Q: What does DFT (r2SCAN) give for VCrIr<sub>3</sub>Ni<sub>3</sub> intermetallic in P-6m2, #187 (remark: doubtful: two programs disagree under PBEsol)?
A: The largest spin moment on one atom is 2.436 μB.

Q: What does PBEsol+DMFT give for SrNiAuZn intermetallic in R3m, #160?
A: The computed band gap is 0.00 eV.

Q: What does r2SCAN+rVV10+SOC give for CsAg2RhF6 in R-3?
A: The volume is 17.1 Å³/atom.

Q: What does DFT-PBEsol give for KSeO<sub>2</sub>H in P2<sub>1</sub>/m, #11?
A: The volume is 16.6 Å³/atom.

Q: What does DFT (LDA) give for NbNi<sub>5</sub> intermetallic in F-43m, #216?
A: The density of states within about 0.2 eV of the Fermi level is 0.744 states/eV per atom.

Task: estimate the DFT (r2SCAN) result for chalcopyrite AgTlSe<sub>2</sub> ((100) biaxial strain, ε = -1.5%).
Answer: lattice constant c 12.09 Å, density 6.724 g/cm³, mean distance to the nearest neighbour 2.649 Å, shortest distance from Se to its first shell of neighbours 2.633 Å, longest distance from Se to its first shell of neighbours 2.690 Å and strain normal to the (100) plane 2.265 %

Task: estimate the DFT-PBEsol result for Ga4SiGe3O14 in R-3m.
Answer: elastic Debye temperature 451.4 K

Task: estimate the GFN1-xTB (tight binding) result for GaAl2P3 in P3m1 (+2% uniaxial strain along [0001]).
Answer: energy relative to the unstrained cell 3.040 meV/atom and uniaxial stress, positive in tension 2.300 GPa